r2SCAN predicts that the Mg_i defect in bixbyite Y2O3 (remark: the spin is unsure; a lower state may be missing; this charge state isn't settled) has a Mg site-projected magnetic moment inside the PAW augmentation sphere, defect charge 0 of 0.00 μB.
r2SCAN predicts that the Mg_Si defect in Si (remark: this charge state isn't settled) has a Mg site-projected magnetic moment inside the PAW augmentation sphere, defect charge -1 of 0.03 μB.